Computed values

1. low-density amorphous structure of InGaZnO4 at 5.53 grams per cubic centimetre, Ga atom (bonded to 4 O at 1.77 to 1.88 Å), defect-free, quenched sample 7: r2SCAN with semicore states (remark: such values missed their lab check; a learned potential made the glass) quadrupole coupling C_Q of ⁷¹Ga -26.6 MHz
2. SiO2(101) surface in the α-cristobalite phase with a silanol number of 4.9 OH/nm² (single silanols), etch step (*O)Si(OH)3 + HF(g) → *OH + SiF(OH)3(g) (HF breaking the last Si-O back bond; once the site has reacted with 2 H2O), 1.63 nm² cell: transition-state theory on HSE06-D3(BJ)//r2SCAN+rVV10 with a ωB97M-V cluster correction (remark: r2SCAN+rVV10 missed its lab check on barriers) log10 of the rate of crossing the barrier in s⁻¹ (from the gas at 1 Torr, per free site, 250 °C) -6.9, log10 of the rate of crossing the barrier in s⁻¹ (from the gas at 1 Torr, per free site, 600 °C) -3.4, log10 of the rate constant of crossing the barrier in s⁻¹ (from the adsorbed state, 25 °C) -14.0, log10 of the rate constant of crossing the barrier in s⁻¹ (from the adsorbed state, 250 °C) -2.8, log10 of the rate constant of crossing the barrier in s⁻¹ (from the adsorbed state, 600 °C) 3.2
3. freestanding HfO2 membrane with (001) faces and 6 cation layers, derived from the polar oIII polymorph (Pca2_1), polar axis c, with 1 × (O replaced by N on the positive face and H⁺ added on the negative face) per 26 Å² cell: PBEsol on r2SCAN+rVV10 geometries (remark: not checked against measurements; sensitive to the arrangement of H) vacuum level at the polarization's positive face minus that at its negative face 0.53 eV
4. Si(100)-(2×1) with one NH2 and one H coadsorbed on each dimer in a non-alternating arrangement along the row, Cl atom (bonded to Al; accepting an H bond from N) of intact adsorbed AlMe2Cl, coverage 0.85 per nm²: r2SCAN+rVV10 bond length Cl-Al 2.19 Å, hydrogen-bond length from H to its acceptor (accepted from N) 2.43 Å, height above the adsorbate-free surface's top heavy atom 1.2 Å
5. the reaction Ru(Me-amd)2(CO)2* + H* → Ru(Me-amd)(CO)2* + HMe-amd* on Ru(0001) precovered with 10.1 H per nm², 1.59 nm² cell, HMe-amd: N,N'-dimethylacetamidine, Me-amd: N,N'-dimethylacetamidinate: harmonic transition-state theory on RPBE//rev-vdW-DF2 (remark: the search may have missed a lower arrangement of the layer; the barrier may be too low, as DFT didn't follow the whole path; DFT didn't follow the whole path; may be too fast, as any rise to the separated fragments isn't counted) log10 of the forward rate constant in s⁻¹ (200 °C, per site at unit coverages) 4.9, log10 of the forward rate constant in s⁻¹ (300 °C, per site at unit coverages) 6.3, log10 of the forward rate constant in s⁻¹ (400 °C, per site at unit coverages) 7.3